tetragonal NiLaN in P42/mmc, element: Ni
functional: r2SCAN, initial state alone
average nickel 2p3/2 XPS binding energy (initial-state estimate): 852.75 eV
site-to-site spread (max − min) of Ni 2p3/2 binding energies in the initial-state approximation: 0.00 eV

LaNi2N2 in I-4m2, element: Ni
functional: r2SCAN, initial state alone
average nickel 2p3/2 XPS binding energy (initial-state estimate): 853.03 eV
site-to-site spread (max − min) of Ni 2p3/2 binding energies in the initial-state approximation: 0.00 eV